DFT results

compound	space group	functional	colour CIELAB (L*)	colour CIELAB (a*)	colour CIELAB (b*)	colour CIELAB (C*)
Ag2Br8TeTl	P2/m, No. 10	r2SCAN+rVV10	63	-2	-4	4
Al6Ni5Pd	Cmmm, No. 65	r2SCAN meta-GGA	65	3	-14	14
FeRuAlSi	F-43m	r2SCAN meta-GGA	73	-4	8	9
Ge3Hf3Zr2	P63/mcm, No. 193	r2SCAN meta-GGA	77	0.00	3	3